DFT results

r2SCAN with half a core hole predicts that an O atom (neighbours Ga at 1.87 Å (which has 4 O), Zn at 2.00 Å (5 O), In at 2.12 Å (5 O)) in amorphous In-Ga-Zn-O (In:Ga:Zn = 1:3:2) (defect-free quenched configuration #1, spectral broadening 1 eV, measured ZnO peak used as the energy calibration standard) (remark: not checked against measurements; a learned potential made the glass) has a peak cross-section of the O K-edge absorption (1st of 3 peaks) of 1.13 Mb, a peak cross-section of the O K-edge absorption (2nd of 3 peaks) of 0.69 Mb and a peak cross-section of the O K-edge absorption (3rd of 3 peaks) of 0.85 Mb. r2SCAN with half a core hole predicts that an O atom (neighbours Ga at 1.83 Å (which has 4 O), In at 2.05 Å (5 O), In at 2.18 Å (6 O)) in InGaZnO4 in a low-density amorphous state at 5.24 g/cm³ (defect-free quenched configuration #4, spectral broadening 1 eV, measured ZnO peak used as the energy calibration standard) (remark: not checked against measurements; a learned potential made the glass) has a peak cross-section of the O K-edge absorption (1st of 3 peaks) of 1.07 Mb, a peak cross-section of the O K-edge absorption (2nd of 3 peaks) of 1.09 Mb and a peak cross-section of the O K-edge absorption (3rd of 3 peaks) of 0.40 Mb. r2SCAN with a full core hole gives an O atom (neighbours Ga at 1.82 Å (which has 4 O), Zn at 1.88 Å (4 O), Zn at 2.01 Å (4 O), Ga at 2.22 Å (5 O); 3.53 Å from the defect) at an O vacancy (charge +2; the missing O was bonded to 2 In and 2 Zn; nearest metals Zn at 1.8 Å, Zn at 2.1 Å, In at 2.3 Å, In at 2.7 Å and Ga at 3.3 Å) in amorphous In-Ga-Zn-O (In:Ga:Zn = 2:1:1) (broadened by 1 eV, energy scale aligned to the experimental peak of ZnO) (remark: not checked against measurements; a learned potential made the glass; includes a lasting rearrangement of the glass) a peak cross-section of the O K-edge absorption (1st of 3 peaks) of 1.03 Mb, a peak cross-section of the O K-edge absorption (2nd of 3 peaks) of 0.98 Mb and a peak cross-section of the O K-edge absorption (3rd of 3 peaks) of 0.40 Mb. r2SCAN with a full core hole predicts that the mean spectrum of 8 random O atoms in amorphous In-Ga-Zn-O (In:Ga:Zn = 1:3:6) (defect-free quenched configuration #3, spectral broadening 1 eV, measured ZnO peak used as the energy calibration standard) (remark: not checked against measurements; a learned potential made the glass) has a peak cross-section of the O K-edge absorption (1st of 2 peaks) of 1.13 Mb and a peak cross-section of the O K-edge absorption (2nd of 2 peaks) of 0.86 Mb. r2SCAN with half a core hole gives an O atom (neighbours In at 2.07 Å (which has 5 O), In at 2.10 Å (6 O), In at 2.16 Å (6 O)) in amorphous In-Ga-Zn-O (In:Ga:Zn = 10:1:1) (defect-free quenched configuration #2, spectral broadening 1 eV, measured ZnO peak used as the energy calibration standard) (remark: not checked against measurements; a learned potential made the glass) a peak cross-section of the O K-edge absorption (1st of 3 peaks) of 1.06 Mb, a peak cross-section of the O K-edge absorption (2nd of 3 peaks) of 0.88 Mb and a peak cross-section of the O K-edge absorption (3rd of 3 peaks) of 0.84 Mb. r2SCAN with half a core hole gives an O atom (neighbours Ga at 1.83 Å (which has 4 O), Zn at 1.89 Å (4 O), In at 2.05 Å (5 O)) in amorphous In-Ga-Zn oxide (In:Ga:Zn = 1:2:1) (defect-free, quenched sample 2, 1 eV broadening, energy scale calibrated to ZnO's measured peak) (remark: not checked against measurements; a learned potential made the glass) a peak cross-section of the O K-edge absorption (1st of 4 peaks) of 0.51 Mb, a peak cross-section of the O K-edge absorption (2nd of 4 peaks) of 0.99 Mb, a peak cross-section of the O K-edge absorption (3rd of 4 peaks) of 1.05 Mb and a peak cross-section of the O K-edge absorption (4th of 4 peaks) of 0.55 Mb. r2SCAN with a full core hole gives an O atom (neighbours Zn at 1.98 Å (which has 4 O), In at 2.06 Å (5 O), Zn at 2.07 Å (4 O), In at 2.17 Å (5 O); 3.47 Å from the defect) at an O vacancy (charge +2; the missing O was bonded to 1 In and 3 Zn; nearest metals Zn at 1.7 Å, In at 2.0 Å, Zn at 2.6 Å, Zn at 3.1 Å and Zn at 3.2 Å) in In-Zn-O in the amorphous phase (In:Zn at. ratio 1:3) (broadened by 1 eV, energy scale aligned to the experimental peak of ZnO) (remark: not checked against measurements; a learned potential made the glass) a peak cross-section of the O K-edge absorption (1st of 4 peaks) of 0.88 Mb, a peak cross-section of the O K-edge absorption (2nd of 4 peaks) of 1.02 Mb, a peak cross-section of the O K-edge absorption (3rd of 4 peaks) of 0.45 Mb and a peak cross-section of the O K-edge absorption (4th of 4 peaks) of 0.46 Mb. r2SCAN with half a core hole predicts that an O atom (neighbours Ga at 1.82 Å (which has 4 O), Ga at 1.84 Å (4 O), In at 2.27 Å (6 O)) in amorphous In-Ga-Zn-O (In:Ga:Zn = 3:1:2) (defect-free quenched configuration #4, spectral broadening 1 eV, measured ZnO peak used as the energy calibration standard) (remark: not checked against measurements; a learned potential made the glass) has a peak cross-section of the O K-edge absorption (1st of 4 peaks) of 1.20 Mb, a peak cross-section of the O K-edge absorption (2nd of 4 peaks) of 1.08 Mb, a peak cross-section of the O K-edge absorption (3rd of 4 peaks) of 0.92 Mb and a peak cross-section of the O K-edge absorption (4th of 4 peaks) of 0.64 Mb. r2SCAN with a full core hole predicts that an O atom (neighbours Zn at 1.99 Å (which has 4 O), Zn at 1.99 Å (4 O), Ga at 2.05 Å (5 O), In at 2.10 Å (5 O)) in amorphous In-Ga-Zn oxide (In:Ga:Zn = 5:1:3) (defect-free, quenched sample 3, 1 eV broadening, energy scale calibrated to ZnO's measured peak) (remark: not checked against measurements; a learned potential made the glass) has a peak cross-section of the O K-edge absorption (1st of 3 peaks) of 1.01 Mb, a peak cross-section of the O K-edge absorption (2nd of 3 peaks) of 0.95 Mb and a peak cross-section of the O K-edge absorption (3rd of 3 peaks) of 0.46 Mb. r2SCAN with half a core hole gives an O atom (neighbours Zn at 1.87 Å (which has 4 O), Zn at 2.01 Å (5 O), In at 2.18 Å (6 O), In at 2.18 Å (6 O)) in In-Zn-O in the amorphous phase (In:Zn at. ratio 1:1) (defect-free quenched configuration #3, spectral broadening 1 eV, measured ZnO peak used as the energy calibration standard) (remark: not checked against measurements; a learned potential made the glass) a peak cross-section of the O K-edge absorption (1st of 2 peaks) of 1.03 Mb and a peak cross-section of the O K-edge absorption (2nd of 2 peaks) of 1.16 Mb. r2SCAN with half a core hole gives an O atom (of a hydroxyl; neighbours Zn at 2.05 Å (which has 4 O), In at 2.10 Å (6 O), In at 2.54 Å (6 O); H at 0.971 Å; 0.97 Å from the defect) at interstitial H (charge +1; as a hydroxyl; nearest metals Zn at 2.2 Å, Zn at 2.5 Å, In at 2.6 Å, In at 2.7 Å and Ga at 2.9 Å) in amorphous In-Ga-Zn-O (In:Ga:Zn = 5:1:6) (broadened by 1 eV, energy scale aligned to the experimental peak of ZnO) (remark: not checked against measurements; a learned potential made the glass) a peak cross-section of the O K-edge absorption (1st of 2 peaks) of 1.12 Mb and a peak cross-section of the O K-edge absorption (2nd of 2 peaks) of 1.12 Mb. r2SCAN with half a core hole gives an O atom (neighbours Ga at 1.87 Å (which has 4 O), Ga at 1.94 Å (5 O), In at 2.23 Å (7 O), In at 2.29 Å (6 O)) in In-Ga-O in the amorphous phase (In:Ga at. ratio 1:1) (defect-free quenched configuration #4, spectral broadening 1 eV, measured ZnO peak used as the energy calibration standard) (remark: not checked against measurements; a learned potential made the glass) a peak cross-section of the O K-edge absorption (1st of 3 peaks) of 1.30 Mb, a peak cross-section of the O K-edge absorption (2nd of 3 peaks) of 1.11 Mb and a peak cross-section of the O K-edge absorption (3rd of 3 peaks) of 0.60 Mb.